DFT results

6R-tantalum disulfide, chromium replacing tantalum (site 1 of 2), 1/8 substitution
functional: r2SCAN+rVV10
ΔE_sub: 0.60 eV

LaRhGa6 (P4/mmm), neutral Rh vacancy, 32-atom cell, from the pure elements
functional: DFT (r2SCAN)
defect formation energy: 2.58 eV

La2Ni2O5 (101) surface (P4_2/m), t_film = 8.3 Å
functional: hybrid DFT (HSE06)
calculated E_g^dir: 2.566 eV

Pd9Cu2Bi (P4/mmm), neutral antisite bismuth on the copper sublattice, supercell of 24 atoms
functional: DFT (r2SCAN)
near-Fermi-level density of states (DOS, window half-width ≈ 0.4 eV): 0.726 states/eV per atom

WPt5 (Cmmm)
functional: hybrid DFT (HSE06)
calculated band gap: 0.00 eV

ordered K0.5Rb0.5SeO4F (P1)
functional: HSE06+BSE
binding energy E_bind of the lowest momentum-direct exciton: 4.467 eV
energy of the lowest optically active exciton: 4.093 eV

Ba2Zn4In3Sn (P-4m2)
functional: WC
near-Fermi-level density of states (DOS, window half-width ≈ 0.4 eV): 0.411 states/eV per atom

Fe5Pt3Pd2 (110) surface (P4/mmm), t_film = 7.6 Å
functional: hybrid DFT (HSE06)
remark: doubtful: it includes the strain energy of another functional's geometry
surface energy γ: 1.82 J m⁻²